Computed values

Calculations on Ge-site In (In_Ge) in Hf2TiGeO8 (Cmmm) (1-in-4 replacement) with HSE06 (remark: doubtful: it includes the strain energy of another functional's geometry) yield a substitution energy E_sub of 2.51 eV.
With r2SCAN+SOC, we obtain for a (110) slab of Pd8Cu (I4/mmm) (d_slab = 5.8 Å) a near-Fermi-level density of states (DOS, window half-width ≈ 0.2 eV) of 1.536 states/eV per atom.
With MACE-MPA-0 (machine-learned potential), we obtain for Ca3PdAl3Ge2 (P-62m) a G_Hill of 40.79 GPa, a Young's modulus E in the Hill approximation of 100.9 GPa, an elastic stiffness constant C11 of 104.0 GPa, an elastic stiffness constant C12 of 40.18 GPa, an elastic stiffness constant C13 of 39.89 GPa and an elastic stiffness constant C33 of 128.5 GPa.
With r2SCAN+rVV10, we obtain for a free-standing 2D crystal of MoSSe (Pnnm) (1L nanosheet) a CBM depth below vacuum of 4.01 eV.
Calculations on a (11-20) slab of ordered ZnS0.2Se0.6Te0.2 (R3m) (d_slab = 6.0 Å) with PBEsol yield a surface formation energy of 0.40 J m⁻².
Calculations on La2Co3Ir (R-3m) with r2SCAN+rVV10 yield a near-Fermi-level density of states (DOS, window half-width ≈ 0.4 eV) of 1.232 states/eV per atom.
Calculations on ordered InP0.8Sb0.2 (Cm) with SevenNet-0 (machine-learned potential) yield an incompressibility of 48 GPa.
Calculations on Ru substituting for Ti in Ti2GaC MAX phase (P63/mmc) (1 in 16) with HSE06 yield a substitution energy E_sub of 1.67 eV.
Calculations on a neutral Pb-on-Cd antisite in a sheet of Pb3CdSSe3 (32-atom cell) with PBEsol (remark: doubtful) yield a CBM depth below vacuum of 3.41 eV.
Calculations on the (101) surface of Na2PdH4 (I4/mmm) (12.3 Å film) with LAK yield a valence band maximum below the vacuum level of 5.08 eV.
With r2SCAN, we obtain for a neutral Fe-site vacancy (V_Fe) (next to 4 Fe, 7 Ni and 1 Pt) in Fe6PtNi5 (Cmmm) (supercell of 36 atoms) an average nearest-neighbor outward relaxation at the defect site of -0.043 Å and a largest displacement of a host atom of 0.137 Å.
Calculations on a neutral P-on-Ni antisite (P_Ni) in YNiP (P6_3/mmc) (supercell of 36 atoms) with HSE06 yield a near-Fermi-level density of states (DOS, window half-width ≈ 0.4 eV) of 0.373 states/eV per atom.
Calculations on a (110) slab of TiTaW2 (F-43m) (d_slab = 9.0 Å) with HSE06 yield a workfunction of 4.82 eV.
Calculations on a (100) slab of YMn2Si2 (I4/mmm) (d_slab = 5.8 Å) with vdW-DF-C09 yield a workfunction of 3.89 eV.
Calculations on Nb4Cu3 (Cmmm) with HSE06 yield a near-Fermi-level density of states (DOS, window half-width ≈ 0.4 eV) of 0.693 states/eV per atom.
Calculations on BiAlO3 (Pcca) with r2SCAN yield an E_form of -2.32 eV/atom.